DFT-r2SCAN predicts that Ir2Ni8Mo (#2) has a quadrupole coupling size (Ir) of 107 MHz and a highest NQR line (Ir) of 55.8 MHz. DFT-r2SCAN gives AlZnAu2Sr (#119) a quadrupole coupling size (Au) of 124 MHz and a highest NQR line (Au) of 63.3 MHz. DFT-r2SCAN predicts that LaEuIr2B2N2 (P4mm) has a quadrupole coupling size (Ir) of 848 MHz and a highest NQR line (Ir) of 424 MHz. DFT-r2SCAN predicts that IrCaGeSi2 (#107) has a quadrupole coupling size (Ir) of 96.9 MHz and a highest NQR line (Ir) of 48.5 MHz. DFT-r2SCAN predicts that Pt4HfMgSi2 (#38) has a quadrupole coupling size (Hf) of 800 MHz. DFT-r2SCAN gives AlZnAuTi (#47) a quadrupole coupling size (Au) of 191 MHz and a highest NQR line (Au) of 101 MHz. r2SCAN+rVV10 gives Au2Cu2Se7 (#2) a quadrupole coupling size (Au) of 303 MHz and a highest NQR line (Au) of 153 MHz. DFT-r2SCAN gives In3Ir2Sr (#63) a quadrupole coupling size (Ir) of 316 MHz and a highest NQR line (Ir) of 159 MHz.